Simulation summary

Compound	Space group	Case	Method	Remark	Smallest-magnitude principal value of the ¹⁷⁷Hf hyperfine tensor [MHz]	Intermediate-magnitude principal value of the ¹⁷⁷Hf hyperfine tensor [MHz]	Principal component of A(¹⁷⁷Hf) with the largest absolute value [MHz]
monoclinic HfO2	P21/c	W on Hf's site, charge -1, spin 3/2, about C1 symmetry, nucleus: Hf with 7 O at 2.04 to 2.24 Å, 3.15 Å from the atom with the most spin	HSE06 hybrid DFT	hardly checked against measurements for such a metal; the isotropic part lacks core polarization	7.11	7.34	7.72